{"compound": "NaPdH4", "space_group": "Cmmm", "method": "r²SCAN+rVV10, from the Fermi surface", "mean plasma frequency [eV]": 3.07}
{"compound": "VP2", "space_group": "C2/m", "method": "r²SCAN+rVV10, from the Fermi surface", "mean plasma frequency [eV]": 1.19}
{"compound": "Sc5Ge3", "space_group": "P63/mcm", "method": "r²SCAN, from the Fermi surface", "mean plasma frequency [eV]": 1.69}
{"compound": "ScMn2B4", "space_group": "Immm", "method": "r²SCAN, from the Fermi surface", "mean plasma frequency [eV]": 2.90}
{"compound": "Zr3In", "space_group": "I4/mmm", "method": "r²SCAN, from the Fermi surface", "mean plasma frequency [eV]": 3.69}
{"compound": "LaMnCuGe2", "space_group": "P4/nmm", "method": "r²SCAN, from the Fermi surface", "mean plasma frequency [eV]": 2.18}
{"compound": "LiNbPd6", "space_group": "P4/mmm", "method": "r²SCAN, from the Fermi surface", "mean plasma frequency [eV]": 3.91}
{"compound": "Co2MnAl", "space_group": "Fm-3m", "method": "r²SCAN, from the Fermi surface", "mean plasma frequency [eV]": 2.20}
{"compound": "Y4Ni2RuI2", "space_group": "P-3m1", "method": "r²SCAN+rVV10, from the Fermi surface", "mean plasma frequency [eV]": 2.27}
{"compound": "Fe3Si", "space_group": "Pm-3m", "method": "r²SCAN, from the Fermi surface", "mean plasma frequency [eV]": 5.58}
{"compound": "Cs3Pd2Ge2Br", "space_group": "Cmcm", "method": "r²SCAN+rVV10, from the Fermi surface", "mean plasma frequency [eV]": 2.51}
{"compound": "Ca3Ni2Ge3", "space_group": "Cmcm", "method": "r²SCAN, from the Fermi surface", "mean plasma frequency [eV]": 3.39}
{"compound": "Sc2Cu2In", "space_group": "P4/mbm", "method": "r²SCAN, from the Fermi surface", "mean plasma frequency [eV]": 3.99}
{"compound": "Li5Zn4Si4", "space_group": "R3m", "method": "r²SCAN+rVV10, from the Fermi surface", "mean plasma frequency [eV]": 3.38}
{"compound": "Cu4SeS3", "space_group": "R-3m", "method": "r²SCAN+rVV10, from the Fermi surface", "mean plasma frequency [eV]": 3.84}
{"compound": "NdPtSb", "space_group": "P63mc", "method": "r²SCAN+rVV10, from the Fermi surface", "mean plasma frequency [eV]": 2.03}